Computed values

Formula, Space group, Case, Method, Remark, Result
Tl2Au2P2Se6, C2/m, "(100) surface, ending in Se over Tl", r2SCAN+rVV10, -, surface formation energy 0.30 J/m2
AsGeSe, Pnna, "point defect Va_Ge, 4c lattice site at (0.25, 0, 0.23) in reduced coordinates", r2SCAN+rVV10 with HSE06 band edges, further charges may be stable, zero-phonon line energy E_ZPL for capture of an electron by the defect with charge 0 1.43 eV; reorganisation energy λ for electron capture by a centre of charge 0 1.02 eV
Mg2S4SeZn3, I-4m2, point defect Va_Se, r2SCAN with HSE06 band edges, further charges may be stable, number of unpaired spins in charge state +2 0.00; number of unpaired spins in charge state 0 0.00; number of unpaired spins in charge state -1 1
LaTa3O9, C2/m, "F on O's site, site 4i at 0.32 0 0.0, in the growth that favours it most", r2SCAN with HSE06 band edges, -, formation energy with the Fermi level at midgap -1.73 eV
GaAl3Sb4, P-43m, Si on Al's site, DD-RSH-CAM, -, (1+/0) thermodynamic transition level above the valence band edge 1.22 eV; donor ionization energy (1+/0) 0.01 eV
double perovskite O6SbSr2Y, -, point defect W_Sb, r2SCAN with HSE06 band edges, further charges may be stable, number of unpaired spins in charge state +1 0.00; number of unpaired spins in charge state 0 1; number of unpaired spins in charge state -1 2
As4Ca3Ge2, P21/c, -, r2SCAN, -, nearest-neighbour Ge–As distance 2.40 Å; nearest-neighbour Ca–As distance 2.97 Å
Al2GaY6, Immm, "(101) slab, outermost layer a half layer of Ga, subsurface Y", r2SCAN, -, "shift of the outer Ga atoms toward the vacuum, relative to the slab midplane -0.65 Å"